DFT results

r2SCAN meta-GGA run on orthorhombic B2 Co1 Fe2 Pt1 in Fmm2, no. 42, (110) slab, 3.7 Å thick film finished: density of electronic states g(E) within roughly 0.2 eV on either side of the Fermi level = 0.537 states/eV per atom, spin polarization near the Fermi level = -40.42 %, largest atomic spin magnetic moment = 3.074 μB
r2SCAN+rVV10+SOC run on Hf2Ti2SnS10 in C2/m, sheet, 1 layer finished: IP = 6.60 eV
rVV10 run on 2H-molybdenum ditelluride in P63/mmc, no. 194, Cu substitutional on Mo (Cu(Mo)), 1 in every 8 substituted (remark: doubtful) finished: net spin magnetic moment per cell = 0.333 μB, largest atomic spin magnetic moment = 0.056 μB
optB86b-vdW run on cubic Ni4 Pd1 V1 in F-43m, no. 216, Au substitutional on Pd (Au(Pd)), 1 in every 4 substituted finished: density of electronic states g(E) within roughly 0.4 eV on either side of the Fermi level = 1.018 states/eV per atom
HSE06 hybrid DFT run on orthorhombic As1 Rh1 Te1 in Pca21, no. 29, (010) slab, 12.3 Å thick film finished: surface energy per unit area = 0.77 J m⁻²
DFT (PBEsol) run on ScGaAlP3 in C222 finished: formation energy per atom = -0.56 eV/atom
r2SCAN+D3(BJ)-ATM run on rhombohedral iridium trioxide in R-3c, no. 167, (11-20) slab, 9.6 Å thick film finished: surface energy per unit area = 1.11 J m⁻²
r2SCAN meta-GGA run on tetragonal Al2 Ir3 Mn1 in P4/mmm, no. 123, Ga substitutional on Al (Ga(Al)), 1 in every 8 substituted finished: density of electronic states g(E) within roughly 0.4 eV on either side of the Fermi level = 0.302 states/eV per atom, net spin magnetic moment per cell = 0.063 μB, largest atomic spin magnetic moment = 3.939 μB
DFT (PBEsol) run on orthorhombic Al1 Au3 Ca2 Ga4 in C222, no. 21, In substitutional on Ga (In(Ga)) (site 2 of 3), 1 in every 12 substituted finished: density of electronic states g(E) within roughly 0.4 eV on either side of the Fermi level = 0.403 states/eV per atom
r2SCAN meta-GGA run on tetragonal Pd9 Pt1 Sn2 in P4/mmm, no. 123, Cd substitutional on Sn (Cd(Sn)), 1 in every 4 substituted finished: lattice parameter a = 3.986 Å, c lattice constant = 11.80 Å, average bond length at the dopant site (12 nearest neighbors) = 2.823 Å, relative change in volume per atom = -0.233 %
DFT (PBEsol) run on monoclinic Br1 Cl1 H1 Tl1 in Cm, no. 8 finished: shear modulus (VRH average) = 0.78 GPa, E_VRH = 2.30 GPa, Poisson's ratio νH in the Hill approximation = 0.465, polycrystalline longitudinal sound velocity = 1.765 km s⁻¹, transverse wave speed cT in a polycrystalline solid = 0.452 km s⁻¹
DFT (PBEsol) run on rhombohedral Ru2 Te3 in R-3, no. 148 finished: density of electronic states g(E) within roughly 0.4 eV on either side of the Fermi level = 0.731 states/eV per atom, shear modulus (VRH average) = 17.21 GPa, E_VRH = 48.34 GPa, elastic stiffness c11 = 119.0 GPa, elastic stiffness c12 = 91.16 GPa, elastic stiffness c13 = 56.28 GPa
DFT-LDA run on orthorhombic Ag3 B2 Ga1 O12 Zn6 in I222, no. 23 (remark: doubtful: it includes the strain energy of another functional's geometry) finished: mixing energy relative to AgZn2BO4 and AgZn2GaO4 in the I-42m structure = 8.534 meV atom⁻¹
HSE06 hybrid DFT run on tetragonal Mo1 Ni1 V2 in P4/mmm, no. 123 finished: computed E_gap = 0.00 eV
HSE06 hybrid DFT run on rhombohedral Cd2 S3 Se1 Zn2 in R3m, no. 160, (11-20) slab, 6.0 Å thick film finished: computed direct gap Eg,dir = 2.848 eV
r2SCAN+SOC run on CaY2Cu in P4/mmm, (110) surface, 12.4 Å film finished: WF = 2.96 eV
r2SCAN meta-GGA run on orthorhombic Ba1 Mg1 Si1 in Pnma, no. 62, neutral Mg antisite on the Ba site (Mg(Ba)), 24-site supercell, all Δμ = 0 relative to the elemental phases finished: energy of formation = 1.42 eV
GAM run on orthorhombic Hf1 Ta5 W6 in Immm, no. 71, (001) slab, 13.7 Å thick film finished: density of electronic states g(E) within roughly 0.2 eV on either side of the Fermi level = 1.019 states/eV per atom
SevenNet-0+D3(BJ) (machine-learned potential) run on YSc2InN4 in Cmmm, neutral O interstitial, 32-atom cell, from the pure elements finished: energy of formation = 0.39 eV
DFT-LDA run on hexagonal Mo1 S4 Ta1 in P-6m2, no. 187 finished: density of electronic states g(E) within roughly 0.4 eV on either side of the Fermi level = 0.349 states/eV per atom
r2SCAN-L run on In3B3P5As in P3m1, Ga substituting for B (next to 3 As and 1 P), 1 in 9 (remark: doubtful: it includes the strain energy of another functional's geometry) finished: substitution energy E_sub = -1.34 eV
r2SCAN meta-GGA run on Pt2Ni in I4/mmm, (100) surface, 6.8 Å film finished: ⟨dNN⟩ = 2.524 Å, distance between the top and bottom atomic planes of the slab = 5.312 Å, minimum atomic pair distance r_min = 2.495 Å
rVV10 run on monoclinic Pt3 S5 Te1 in Cm, no. 8, 2D form, 1L nanosheet finished: computed direct gap Eg,dir = 1.204 eV
r2SCAN+rVV10 run on NiPd2Sn4 in P1 finished: density of electronic states g(E) within roughly 0.4 eV on either side of the Fermi level = 0.381 states/eV per atom, mixing energy relative to Ni3Sn4 and Pd3Sn4 in the C2/m structure = 12.02 meV atom⁻¹